Simulation summary

LaCmZr2O7 (Imma) | r²SCAN shifted to the HSE06 gap | long-wavelength refractive index: 2.04 | ε∞: 4.17 | n(589 nm): 2.08 | Δn (long-wavelength limit): 0.003 | 589 nm birefringence: 0.003 | Abbe's number: 41
SrAl2O4 (P21) | r²SCAN | ⟨q_Bader⟩(Sr): 1.66 e | ⟨q_Bader⟩(Al): 2.56 e | ⟨q_Bader⟩(O): -1.69 e
V2CuAl (I4/mmm) | r²SCAN | spectral reflectance R(λ) at 450 nm: 58 % | spectral reflectance R(λ) at 550 nm: 53 % | spectral reflectance R(λ) at 633 nm: 53 % | spectral reflectance R(λ) at 650 nm: 52 %
CaSn(AsO4)2 (C2/m) | r²SCAN | computed direct band gap: 3.27 eV | bandgap calculated with spin–orbit coupling (SOC): 3.18 eV
Tl3CeBr2Cl6 (P2/m) | r²SCAN+rVV10 | VB1–VB2 splitting: 0.30 eV
C10H8Br4Cu2S8 (P21/c) | r²SCAN+rVV10 | ε2^inter(0.5 eV): 8.6 | ε2^inter(0.75 eV): 2.0 | ε2^inter(1 eV): 0.67 | ε2^inter(1.25 eV): 1.2 | ε2^inter(1.5 eV): 2.0 | ε2^inter(2 eV): 0.40
Nb2RhPt (P4/mmm) | r²SCAN | unscreened intraband plasma energy: 7.13 eV | lowest volume plasmon energy Ep: 13.08 eV | LSPR quality factor −ε′/ε″ (λ = 633 nm): 0.10 | solar absorptivity of the opaque material: 35 % | luminous transmittance of a 10 nm thick film: 14 % | spectral width of the indefinite-permittivity range: 0.00 eV
In8Sb (I4/mmm) | r²SCAN | per-atom electron population of the occupied In(5s) states: 1.3 | occupied In 5s band center relative to the Fermi level: -4.55 eV | per-atom electron population of the occupied In(5p) states: 1.7 | occupied In 5p band center relative to the Fermi level: -3.62 eV | per-atom electron population of the occupied Sb(5s) states: 1.7 | occupied Sb 5s band center relative to the Fermi level: -8.86 eV
Na4Ge2Te5 (P-1) | r²SCAN+rVV10 | VB1–VB2 splitting: 0.10 eV
ordered Cs0.5Rb1.5ThTe3 (C2/m) | r²SCAN+rVV10 | dNN(Th–Te): 2.97 Å | dNN(Rb–Te): 3.46 Å | dNN(Cs–Te): 3.63 Å
Gd2HfO5 (Pnma) | r²SCAN | per-atom electron population of the occupied Gd(5d) states: 1.2 | centroid of the occupied Gd 5d PDOS (E_VBM = 0): -2.23 eV | per-atom electron population of the occupied Gd(4f) states: 7.1 | centroid of the occupied Gd 4f PDOS (E_VBM = 0): -2.07 eV | per-atom electron population of the occupied Hf(5d) states: 1.8 | centroid of the occupied Hf 5d PDOS (E_VBM = 0): -2.97 eV
ζ-CoZn13 | r²SCAN | real dielectric function ε1(633 nm): -2.5 | ε″(633 nm): 45
CsTl(SH)2 (I4/m) | r²SCAN+rVV10 | ΔEf: -0.62 eV/atom
Sc3AsSe2 (C2/m) | HSE06 | computed energy gap: 0.00 eV
(NH4)2MoO4 (C2/m) | r²SCAN+rVV10 shifted to the HSE06 gap | real part of the refractive index for E ∥ b at 589 nm: 1.77 | RI at 589 nm (11° from the c axis): 1.77 | refractive index for 589 nm light polarised at an angle of 17° to the a-axis: 1.79
KNiScF6 (Imma) | HSE06 | computed direct band gap: 6.04 eV
Ag2BiAlSe4 (Pmn21) | r²SCAN+rVV10 | density-of-states mass of conduction electrons: 0.79 m_e | NC (300 K): 1.8e+19 cm⁻³ | energy offset of the second conduction band from the first: 0.00 eV | effective hole mass: 0.68 m_e | hole density-of-states effective mass: 2.1 m_e | hole effective density of states (Nv) at 300 K: 7.4e+19 cm⁻³
MnInSnCl5 (C2/c) | r²SCAN+U+rVV10 | density-of-states mass of conduction electrons: 1.8 m_e | NC (300 K): 6.3e+19 cm⁻³ | ΔE to next CB (same spin): 0.13 eV | effective hole mass: 2.6 m_e | hole density-of-states effective mass: 3.9 m_e | hole effective density of states (Nv) at 300 K: 1.9e+20 cm⁻³
LaPtTe (C2/m) | r²SCAN+rVV10 | ΔEf: -1.38 eV/atom
Mg2NbGa4 (I4/mmm) | r²SCAN | mean ε2 over 800–2500 nm (interband only, no Drude term): 27
Cs2UBr2Cl4 (I4/mmm) | r²SCAN+U | per-atom electron population of the occupied Cs(5p) states: 6.0 | centroid of the occupied Cs 5p PDOS (E_VBM = 0): -7.30 eV | per-atom electron population of the occupied U(6d) states: 2.2 | per-atom electron population of the occupied U(5f) states: 2.8 | centroid of the occupied U 5f PDOS (E_VBM = 0): -0.73 eV | per-atom electron population of the occupied Br(4p) states: 5.4
Mg2As (I4/mmm) | r²SCAN (remark: metallic, and in good metals electrons carry most of the heat) | Pugh's ductility index (B/G): 1.66 | compressional wave velocity: 5.60 km s⁻¹ | transverse elastic wave velocity vt: 3.24 km s⁻¹ | mean sound velocity vm: 3.60 km s⁻¹ | characteristic Debye temperature Θ: 397 K | minimum lattice contribution to the thermal conductivity: 0.93 W m-1 K-1
Nb2Fe3Ni (P63/mmc) | r²SCAN | unscreened intraband plasma energy: 2.02 eV | unscreened plasma energy (minimum over polarisation directions): 1.26 eV | lowest volume plasmon energy Ep: 9.57 eV | LSPR quality factor −ε′/ε″ (λ = 633 nm): 0.16 | solar absorptivity of the opaque material: 34 % | luminous transmittance of a 10 nm thick film: 13 %
Sr4CaYCu4Co2O14 (C2/m) | r²SCAN+U | V/N: 12.9 Å³ per atom
C16H12ClFN2 (P-1) | r²SCAN+rVV10 | chlorine electric field gradient (Vzz): 33.6 ×10²¹ V/m² | asymmetry parameter η of the Cl EFG tensor: 0.21 | magnitude of the Cl quadrupole coupling constant: 66.3 MHz | highest NQR transition frequency for Cl: 33.4 MHz | fluorine electric field gradient (Vzz): 27.4 ×10²¹ V/m² | asymmetry parameter η of the F EFG tensor: 0.12
CoMnAlO4 (P4122) | r²SCAN | mean local plus induced spin moment per Co atom: 2.95 Bohr magnetons | mean local plus induced spin moment per Mn atom: 3.95 Bohr magnetons
NaPdBr5 (C2/c) | r²SCAN+rVV10 | V/N: 27.4 Å³ per atom
MgMnAu2 (P4/mmm) | r²SCAN | DOS at EF with SOC: 0.29 per eV per atom
SrTeSe3 (Pnma) | r²SCAN+rVV10 | V/N: 29.5 Å³ per atom
Mg2Co3Sb (R-3m) | r²SCAN | computed energy gap: 0.00 eV
PrBC (P212121) | r²SCAN | V/N: 15.1 Å³ per atom
Zr2PtCu (P21/m) | r²SCAN | B0: 148 GPa